Simulation summary

According to r2SCAN+rVV10, the cubic La2O3 (110)/cubic ScN (100) interface has a work per unit area to separate the interface into two free surfaces of 0.87 J/m², a smallest cross-interface atomic separation of 2.12 angstrom and an interfacial dipole of -1.51 eV.
According to r2SCAN+rVV10, the tetragonal PdS (110)/cubic Si (110) interface has a work per unit area to separate the interface into two free surfaces of 2.01 J/m², a smallest cross-interface atomic separation of 2.15 angstrom and an interfacial dipole of 0.73 eV.
At the r2SCAN+rVV10 level, the tetragonal IrO2 (101)/hexagonal CdSe (10-10) interface (remark: this method failed a lab check: work of separation) shows a work per unit area to separate the interface into two free surfaces of 1.01 J/m².
At the r2SCAN+rVV10 level, the monoclinic Y2GeO5 (10-1)/rhombohedral SrNiF6 (10-10) interface shows a work per unit area to separate the interface into two free surfaces of 0.94 J/m², a smallest cross-interface atomic separation of 2.27 angstrom and an interfacial dipole of -0.42 eV.
At the r2SCAN+rVV10 level, the tetragonal K2PdCl4 (201)/tetragonal AlInAs2 (100) [zincblende (110)] interface shows a work per unit area to separate the interface into two free surfaces of 0.36 J/m², a smallest cross-interface atomic separation of 2.29 angstrom and an interfacial dipole of -1.25 eV.
According to r2SCAN+rVV10, R-3m Sb(0001) on I222 Ag2BaSnSe4(010) (remark: this method failed a lab check: work of separation) has a work per unit area to separate the interface into two free surfaces of 0.28 J/m².
At the r2SCAN+rVV10 level, P63/mmc InSe(0001) on Pbam Pb3O4(110) shows a work per unit area to separate the interface into two free surfaces of 0.25 J/m², a smallest cross-interface atomic separation of 3.13 angstrom and an interfacial dipole of 0.07 eV.
At the r2SCAN+rVV10 level, the cubic Ag (100)/orthorhombic CrSBr (001) interface (remark: this method failed a lab check: work of separation) shows a work per unit area to separate the interface into two free surfaces of 0.54 J/m².
At the r2SCAN+rVV10 level, the tetragonal TaO2 (100)/tetragonal HfO2 (100) interface (remark: this method failed a lab check: work of separation) shows a work per unit area to separate the interface into two free surfaces of 1.52 J/m².
At the r2SCAN+rVV10 level, the orthorhombic Cs2Se3 (110)/orthorhombic Na2PtO2 (011) interface shows a work per unit area to separate the interface into two free surfaces of 0.38 J/m², a smallest cross-interface atomic separation of 2.79 angstrom and an interfacial dipole of 0.61 eV.
At the r2SCAN+rVV10 level, the hexagonal WB2 (0001)/GaSe (0001) (P-6m2) interface (remark: this method failed a lab check: work of separation) shows a work per unit area to separate the interface into two free surfaces of 1.02 J/m².
At the r2SCAN+rVV10 level, the tetragonal Sr3Ti2O7 (001)/tetragonal CuAlTe2 (001) interface shows a work per unit area to separate the interface into two free surfaces of 0.29 J/m², a smallest cross-interface atomic separation of 2.78 angstrom and an interfacial dipole of -1.38 eV.
At the r2SCAN+rVV10 level, the cubic HfN (100)/TaN (10-10) (P-6m2) interface shows a work per unit area to separate the interface into two free surfaces of 2.38 J/m², a smallest cross-interface atomic separation of 2.22 angstrom and a work function of HfN minus that of TaN of -3.23 eV.
According to r2SCAN+rVV10, Al(111) on BeO(10−10) (wurtzite structure) (remark: this method failed a lab check: a work of adhesion's change between two substrates) has a reversible work per unit area to separate the interface into two free surfaces of 0.41 J/m², a W_adh (upper limit 2 × metal surface energy) of 0.41 J/m² and a contact angle (CA) of 127 degrees.
According to r2SCAN+rVV10, the tetragonal Ni3P (100)/orthorhombic CuTe (001) interface has a work per unit area to separate the interface into two free surfaces of 1.28 J/m², a smallest cross-interface atomic separation of 2.38 angstrom and a work function of Ni3P minus that of CuTe of 0.08 eV.
At the r2SCAN+rVV10 level, Os(0001) on B-ended VB2(0001) (aluminium diboride structure) shows a reversible work per unit area to separate the interface into two free surfaces of 4.56 J/m², a W_adh (upper limit 2 × metal surface energy) of 4.56 J/m², a contact angle (CA) of 75 degrees and an equilibrium interfacial distance d0 of 1.96 angstrom.